First-principles data

We ran DD-PBE0 on HSE06 geometries on V_{O}-V_{Zn} in wurtzite zinc(II) oxide [P63mc] (charge +1, spin 1/2, about C1 symmetry, nucleus: Zn with 4 O at 1.93 to 1.99 Å, 1.99 Å from the atom with the most spin) (remark: the isotropic part lacks core polarization) and found that its isotropic ⁶⁷Zn hyperfine coupling a is -20.3 MHz and its axial ⁶⁷Zn hyperfine coupling b (A∥ = a + 2b) is -2.03 MHz.